Computed values

crystal, space group, system, theory, result
cubic Fr₂LiInCl₆, Fm-3m, "neutral Cl vacancy defect, 30-atom cell", HSE06, computed largest E_g near the Fermi energy 2.127 eV; computed energy gap between occupied and unoccupied states 1.094 eV; net spin magnetic moment per cell 1 μB; maximum local spin moment 0.302 μB
trigonal Cd₇HgS₆Te₂, P3m1, -, SOGGA11, computed largest E_g near the Fermi energy 0.314 eV; computed energy gap between occupied and unoccupied states 0.314 eV